Computed values

[PET-OMAD-S (machine-learned potential)] 2H-InCuO2 [P63/mmc, #194]: lowest optical phonon frequency at Γ (imaginary shown as negative) = 30.18 cm⁻¹
[PW91] ordered CdS0.5Se0.5 [P4/mmm, #123]: Hill shear modulus = 33.73 GPa, modulus of elasticity (Hill average) = 86.82 GPa, C11 = 110.1 GPa, C12 = 53.33 GPa, C13 = 40.12 GPa, C33 = 123.9 GPa
[r2SCAN] CrMnRbF6 [Imma, #74]: total magnetic moment per atom = 0.9 μB per atom
[PET-OMat-S (machine-learned potential)] FeSi2 [Fm-3m, #225]: Hill shear modulus = 49.26 GPa, modulus of elasticity (Hill average) = 130.4 GPa, ΔE relative to P4/mmm = 131.2 meV atom⁻¹, Poisson's ratio (Voigt–Reuss–Hill average) = 0.324, longitudinal sound velocity vl (polycrystalline) = 6.329 km/s, transverse elastic wave velocity in the polycrystal = 3.230 km/s [measured: FeSi2 (Cmce): Young's modulus 205 GPa]